[r2SCAN ΔSCF on r2SCAN+rVV10 geometries] pristine tungsten (110) substrate, C atom (bonded to H, 2 C and Mo, and to W of the surface; C-C 1.43 Å, C-Mo 2.26 Å, C-surface W 2.45 Å) of intact adsorbed Mo(C6H6)2, areal coverage of 0.88 per square nanometer (remark: not checked against measurements; partly dissociated, with a bond stretched by over 18%): core-level C 1s binding-energy shift (relative to C bonded to H, 2 C and Mo in gaseous Mo(C6H6)2, after adding the adsorbate-free surface's work function) = -0.15 eV, initial-state part of the C 1s shift (relative to C bonded to H, 2 C and Mo in gaseous Mo(C6H6)2, after adding the adsorbate-free surface's work function) = 2.29 eV, final-state (screening) part of the C 1s shift (relative to C bonded to H, 2 C and Mo in gaseous Mo(C6H6)2, after adding the adsorbate-free surface's work function) = -2.44 eV
[PBE0-D4//rev-vdW-DF2] solid Fe(C12H20P)2 (C12H20P has SMILES CCc1[p-]c(CC)c(CC)c1CC), crystal of discrete molecules packed in C2/c, 4 f.u. in the primitive cell (remark: the same calculation in rev-vdW-DF2 missed its lab check on differences between like compounds): static sublimation energy without vibrational contributions = 124.5 kJ mol⁻¹, Δ_subH at 298 K (approximated by static Δ_subE − 2RT) = 119.6 kJ mol⁻¹, D4 London dispersion contribution to the sublimation energy (no vibrations) = 148.9 kJ mol⁻¹
[HSE06-D3(BJ)//r2SCAN+rVV10] bare β-Si3N4(0001), etch step CHF3(g) → CHF (on 1 N) + 2 F (each on 1 Si), with the surface's Si-N parted, and Si-N and Si-N formed (CHF3 breaking its C-F bond), 1.50 nm² cell (remark: not checked against measurements; the surface is metastable, as it has a lower form): ΔE (separated reactants → product) = -5.42 eV
[r2SCAN on HSE06 geometries] ordered Hf0.5Zr0.5O2 in Pc, No. 7, complex of a N-on-O substitution and a N-on-O substitution (NO–NO), polar orthorhombic phase, Hf and Zr in alternate (001) planes, charge +3, spin 1/2, on the O site with 2 Hf and 1 Zr at a mean 2.11 Å and the O site with 2 Hf and 2 Zr at a mean 2.19 Å, about C1 symmetry, nucleus: N with 1 N at 1.17 Å, 1 Hf at 2.21 Å and 1 Zr at 2.26 Å, part of the defect, 1.17 Å from the atom with the most spin: ¹⁴N nuclear quadrupole coupling constant = 4.47 MHz, integrated spin magnetization in the atom's Voronoi volume = 0.303 electrons
[harmonic transition-state theory on optB88-vdW//rev-vdW-DF2] reaction Al(N(CH3)2)2(dmap)* → Al(N(CH3)2)2* + dmap* on Al-terminated NiAl(100), dmap: 1-dimethylamino-2-propoxide (remark: the same calculation in rev-vdW-DF2 missed its lab check on barriers): base-10 logarithm of the forward reaction rate constant in s⁻¹ at 200 °C = 8.8, base-10 logarithm of the forward reaction rate constant in s⁻¹ at 300 °C = 9.5, base-10 logarithm of the forward reaction rate constant in s⁻¹ at 400 °C = 10.1, 300 °C reverse rate constant per site at unit coverages, log10(k/s⁻¹) = 7.9, log10 of the reactive sticking coefficient at 300 °C = 0.0
[r2SCAN] H interstitial near the interface of fully strained Al0.5Ga0.5N on GaN(0001), 2.7 Å from interface 1 on the GaN side, Ga-polar GaN(0001)/Al0.5Ga0.5N, bound to 1 N in the +1 charge state and 3 Ga in the -1 state (remark: one site in one model; its depth differs with its charge; the same calculation in HSE06 missed its lab check): ε(+1/-1) − E_VBM, GaN = 2.24 eV
[r2SCAN] Cu in Fm-3m, Mn-Ti pair (Mn on Cu's site and Ti on Cu's site), 108-site supercell, 2.67 Å apart, on lattice sites 2.53 Å apart, sharing 4 host neighbours, antiparallel moments: shortest Ti-Cu interatomic distance = 2.53 angstrom, Ti off-site displacement = 0.06 angstrom
[RPBE on r2SCAN geometries] gallium(III) phosphide in F-43m, No. 216, Ga knock-on, PKA bonded to 4 P, 144-atom supercell, T = 0 K, recoil about 3° off [111] and 3° from the direction to a bonded neighbor, impact parameter 0.1 Å with the P atom 2.4 Å ahead, single trajectory at a PKA energy of 14.3 eV (remark: not checked against measurements): trajectory's peak potential energy above that of the defect-free crystal = 11.14 eV
[HISS] alpha-quartz silicon dioxide, oxygen divacancy (VO–VO), total spin moment of 1 μB in the +3 charge state and 0 μB in the +2 charge state, with a metastable structure in the +2 charge state (remark: one charge is never the lowest (negative U); an unsure charge correction; such values missed their lab check): E_em^vert (e⁻ capture, initial q = +3) = 3.42 eV, vertical photoionisation energy for electron release from charge state +2 = 8.26 eV, E_em for hole capture at q = +2 (vertical, if radiative) = 0.71 eV, vertical optical ionization energy, hole to the valence band, initial charge state +3 = 5.56 eV
[DD-RSH-CAM] ordered In0.125Al0.875N in Cm, No. 8, Sr-on-In substitution (SrIn), chemically ordered alloy (remark: a charge may not be stable; this method missed its lab check on levels): ZPL of the conduction-band-to-defect transition (initial charge state 0) = 3.11 eV, structural relaxation energy after a defect of charge 0 captures an electron = 0.90 eV, mean phonon energy E_ph for capture of an electron by the 0 charge state = 71 meV, HR factor S, lower limit (e⁻ capture, charge state 0) = 12.7, classical CC-diagram barrier to nonradiative electron trapping by a defect of charge 0 = 1.35 eV, free-to-bound emission peak (radiative electron capture, initial q = 0) = 2.21 eV
[PBE0-D3(BJ) on r2SCAN+rVV10 geometries] boron-doped amorphous silica (4 B per 15 Si, Si30B8O72 supercell), one N2 molecule, at one cell's bottleneck, in a ring of 8 Si, 2 B and 10 O atoms, centred 1.86 Å from the nearest atom of the undisturbed glass, closest contact N to O 2.54 Å (remark: not checked against measurements; the glass is a bond-switching model): bottleneck energy of the easiest permeation path through the glass, relative to the permeant in vacuum = 1.12 eV, migration barrier from the lowest-energy site to the highest saddle point on the most favorable path through the glass = 1.41 eV
[HSE06] monoclinic ZrO2 in P21/c, Al on Zr's site next to Ga on Zr's site, charge -1, spin 1/2, about C1 symmetry, nucleus: O with 1 Ga at 1.91 Å and 2 Zr at 2.13 to 2.19 Å, 2.56 Å from the atom with the most spin (remark: this charge is never the stable one): p-orbital spin population in the atom's PAW sphere = 0.063 electrons
[r2SCAN+rVV10] shorted capacitor of wurtzite Al0.67Sc0.33N (0001) on Mo(110) and under Ti-ended TiN(111), 8 cation planes thick, ordered alloy with zigzag chains of the rarer cation, bcc Mo and rock-salt TiN strained to fit the film, abrupt single-domain model, polarized away from the top interface (remark: not checked against measurements; the top electrode is strained by up to 5.6%): E_z in the film (+z along the out-of-plane polarization) = 4.4 MV/cm
[RPBE//rev-vdW-DF2] reaction Al(iPr-amd)(CH3)2* → Al(CH3)2* + iPr-amd* on Al/Cu-terminated η2-CuAl(001) (axes b < c < a), iPr-amd: N,N'-diisopropylacetamidinate (remark: this method puts whole depositions too far uphill): energy of reaction with all species adsorbed separately = -0.99 eV
[LAK ΔSCF on r2SCAN geometries] amorphous In-Zn oxide (In:Zn = 2:1), random atom, defect-free (remark: not checked against measurements; a learned potential made the glass): O 1s ⟨ΔE_b⟩ over the 10 sites with bonds to 3 In (zero at the mean O binding energy of the film without defects) = -0.12 eV, site-averaged oxygen 1s core-electron binding energy shift (ΔCEBE) for the 26 sites bonded to 3 indium and 1 zinc atoms, relative to the oxygen mean in the defect-free film = 0.01 eV, O 1s ⟨ΔE_b⟩ over the 9 sites with bonds to 4 In (zero at the mean O binding energy of the film without defects) = 0.18 eV, site-averaged oxygen 1s core-electron binding energy shift (ΔCEBE) for the 4 sites bonded to 1 indium and 3 zinc atoms, relative to the oxygen mean in the defect-free film = 0.07 eV, Zn 2p XPS binding-energy shift from the element's mean in the defect-free film (16-site average) = -0.05 eV, Zn 2p core-level binding energy shift relative to the Zn average in the defect-free film (minimum over 16 sites) = -0.55 eV
[HSE06 ΔSCF on r2SCAN geometries] CuAu-type In0.5Ga0.5As, complex of a Be-on-Ga substitution and a H interstitial defect (Be_Ga–H_i), In and Ga in alternate (001) planes (the real alloy is mostly random), charge 0, atom: As with 1 H at 1.53 Å, 1 Ga at 2.47 Å and 2 In at 2.64 Å, 1.5 Å from the defect (remark: such values missed their lab check; one k-point can split like atoms by about 0.3 eV): ΔE_B(As 3d) relative to the perfect crystal = 0.53 eV